Calculated properties

1. TaNbP2 in Pc, (010) surface, 14.1 Å film: DFT-PBEsol mean NN distance 2.474 Å, z_max − z_min of the slab's atomic positions 13.10 Å, shortest interatomic contact 2.362 Å
2. ordered TiSi0.5Ge0.5 in No. 12, (100) surface, 4.3 Å thick: DFT-PBEsol mean NN distance 2.612 Å, z_max − z_min of the slab's atomic positions 2.202 Å, shortest interatomic contact 2.594 Å
3. PdNi5, thin (100)-oriented layer, ~8 Å slab cut parallel to {110} of the cubic parent structure, with Pt occupying the outermost Ni sites: DFT-PBEsol mean NN distance 2.433 Å, out-of-plane distance between the outermost atoms 6.626 Å, dNN between a substituted site and the rest of the film 2.508 Å
4. ordered Sn0.5Ge0.5S1.25Se0.75, 2D sheet: DFT-PBEsol mean NN distance 2.483 Å, out-of-plane distance between the outermost atoms 3.283 Å, lattice parameter a 3.586 Å, lattice constant b 12.41 Å, average nearest-neighbor distance around Sn (CN = 6) 2.594 Å, average nearest-neighbor distance around Ge (CN = 6) 2.491 Å